Simulation summary

We ran PBEsol on Mn3Co2IrSi6 (No. 12) and found that its formation energy from the elements is -0.6 eV per atom.
When CdAsP (C2) is calculated with SCAN+rVV10, the computed VBM–CBM gap is 0.0 eV.
When Sc2Zn (No. 139) (on the lattice of Sc2Ag) is calculated with PBEsol, the computed VBM–CBM gap is 0.0 eV.
We ran r2SCAN on CuCr5Se8 (No. 216) (+2.4% biaxial strain in the (001) plane) and found that its magnetization M is 1.1 Bohr magnetons per atom.